Simulation summary

With r2SCAN+U, we obtain for FeAs2O4 (space group P42/mbc) a field gradient Vzz (Fe) of 15.9 ×10²¹ V/m², a field gradient's asymmetry (Fe) of 0.36, a field gradient Vzz (As) of -28.2 ×10²¹ V/m², a field gradient's asymmetry (As) of 0.17, a quadrupole coupling size (As) of 212 MHz and a highest NQR line (As) of 107 MHz.
With DFT (r2SCAN), we obtain for La8Ge5Te (space group I-4) a field gradient Vzz (Te) of 6.35 ×10²¹ V/m² and a field gradient's asymmetry (Te) of 0.00.